Calculated properties

SevenNet-0 (machine-learned potential) run on GaAlP₂ (#115), +3% uniaxial deformation along [100] finished: mean atomic volume = 21.1 Å^3/atom
MACE-MPA-0+D3(BJ) (machine-learned potential) run on WMoSe2Te2 (P3m1), -2.4% uniaxial strain along [1-100], other dimensions held (remark: without LO-TO splitting) finished: ω_max(Γ) = 314 cm-1
DFT (r2SCAN) run on CdZn₂O₃ (#186), +2.4% uniaxial deformation along [0001] finished: energy relative to the unstrained structure = 3.379 meV/atom, uniaxial stress σ (positive in tension) = 3.552 GPa
DFT (PBE) run on K2NiF4-type Ba₂ZrO₄ finished: K0 = 106 GPa